Simulation summary

* Ba₂O₅Sc₂ in Pbam, substitutional S on the O site (SO) (site 2 of 3), 1 in 20: r2SCAN+D3(BJ)-ATM substitution energy 3.08 eV
* BrIS₂Sc₂ in Pmm2, free-standing 2D crystal, 2 layers: r2SCAN+D3(BJ) (remark: doubtful) conduction band minimum below the vacuum level 4.36 eV
* SrCaSCl2 in P2/m: rVV10 atomic volume 27.6 Å3/atom
* Co₃Ta in P6₃/mmc, (0001) face, 10.3 Å film: HSE03 (remark: doubtful: it includes the strain energy of another functional's geometry) γ_surf 0.61 J/m²
* F₃HgNa in R3c, neutral Na on the Hg site (NaHg), 40-atom cell, from the pure elements: LDA (remark: doubtful: it includes the strain energy of another functional's geometry) E_form -1.76 eV
* Al₄NiRh₃ in P4/mmm, substitutional Co on the Rh site (CoRh) (14-fold site), 1 in 12: HSE06 substitution energy 1.98 eV
* Al₃Au₂GaTi₂ in Fmmm: r²SCAN D_calc 8.450 g/cc, mean nearest-neighbor separation 2.775 Å, lattice constant a 7.681 Å, lattice parameter b 8.013 Å, unit-cell parameter c 8.178 Å, average bond length from Al to its 12 closest atoms 2.814 Å
* Fe₂GeMn in Fm-3m: LDA DOS near EF (about ±0.2 eV) 1.038 states/eV per atom, average Fermi velocity 1.352 10⁵ m/s, spin polarization around the Fermi energy 94.22 %, maximum atom-resolved spin moment 2.405 Bohr magnetons